First-principles data

r2SCAN+rVV10 gives Ta2CCl2 (space group P-3m1, trigonal) a V/N of 16.9 Å3/atom.
r2SCAN+rVV10 gives Cr2CuNaSe4 (space group R3m, rhombohedral) a density ρ of 5.36 g/cc, an energy above the convex hull of competing phases of 28 meV atom⁻¹ and an atomisation energy per atom of 3.78 eV/atom.
an optimally tuned hybrid with spin-orbit coupling predicts that K2NiF4-type ZnRb2F4 has a calculated Eg of 9.93 eV.
vdW-DF-cx gives PdS2 (space group P-3m1, trigonal) an E_exf per unit area of 31.7 meV Å⁻².
PBEsol+DMFT at 600 K, paramagnetic gives CoTe2O5 (space group P-421m, tetragonal) (double counting: following, kelvin: 600) a DMFT band gap in the paramagnetic phase of 2.8 eV, a largest dynamically screened local magnetic moment along a single axis in the paramagnetic phase (DMFT) of 2.9 Bohr magnetons and a maximum root-mean-square z component of the instantaneous local moment in DMFT of 2.89 Bohr magnetons.
HSE06 gives CuMgLi3N2 (space group Imma, orthorhombic) a formation energy of -0.36 eV/atom.
r2SCAN+rVV10 gives LaO2H (space group P21, monoclinic) a formation energy of -2.82 eV/atom.
In the lab, Na3P (Na3As type, P63/mmc) shows a density of 1.74 g/cm³ (298 K). r2SCAN+rVV10 predicts that Na3P (space group Fm-3m, cubic) has a density ρ of 2.03 g/cc, an energy above the convex hull of competing phases of 44 meV atom⁻¹ and an atomisation energy per atom of 2.16 eV/atom.
r2SCAN+U gives Rh2GaFeO6 (space group P-6m2, hexagonal) a V/N of 10.7 Å3/atom.
diffusion Monte Carlo on cohesion (with LDA's fixed nodes) gives BaS3 (space group P-421m, tetragonal) a DMC cohesive energy of 4.01 eV/atom.
HSE06 gives Rb3LuF6 (space group Fm-3m) a calculated Eg of 7.57 eV.
r2SCAN predicts that Cr2Cu2O7Cl2 (space group C2, monoclinic) (element: Li) has an average binding energy of interstitial Li of 3.62 eV/atom, a V_avg for Li intercalation of 3.62 V, a ΔV/V0 on Li insertion of 4.2 %, a decomposition energy after filling with lithium (negative if stable) of 55 meV atom⁻¹ and a mean potential for lithium intercalation of 3.62 V.
r2SCAN+rVV10 predicts that MnCaNH (space group P4/nmm, tetragonal) has a V/N of 12.0 Å3/atom.
HSEsol predicts that AgKTe (space group P63/mmc, hexagonal) has a magnetic moment of 0.00 Bohr magnetons per atom.
PBE predicts that HgPdDy2 (space group Fm-3m, cubic) has a formation energy of -0.66 eV/atom.
HSE06+D3 gives LuBr2Cl (space group C2/m, monoclinic) a magnetic moment of 0.00 Bohr magnetons per atom.
r2SCAN+rVV10 predicts that CsAuTe2 (space group P4/mbm) has a density ρ of 6.45 g/cc, an energy above the convex hull of competing phases of -18 meV atom⁻¹ and an atomisation energy per atom of 3.03 eV/atom.
r2SCAN+rVV10 predicts that LaOBr (space group P4/nmm, tetragonal) has a shear elastic modulus of 35 GPa and an elastic modulus (E) of 87 GPa.
PBEsol gives TiSnS3 (space group Pnma) a density ρ of 4.25 g/cc.
HSEsol gives AlAgGeTe4 (space group I-4, tetragonal) a calculated Eg of 1.08 eV.
r2SCAN+U predicts that Mn2Cs3O5 (space group I213, cubic) has a density ρ of 4.36 g/cc and a D(EF) of 0.21 per eV per atom.
r2SCAN+D4 gives Sb6O5Cl8 (space group P1) a V/N of 24.0 Å3/atom.
PBEsol+U+V predicts that MnCs2O3 (space group Cmcm, orthorhombic) (element: Mn) has a mean linear-response U of 6.99 eV, an average intersite interaction V with the ligands from linear-response theory of 1.41 eV and a PBEsol+U+V d-orbital weight at the VBM of 13 %.
r2SCAN+rVV10 gives As4Te3 (space group R-3m, rhombohedral) a V/N of 25.6 Å3/atom.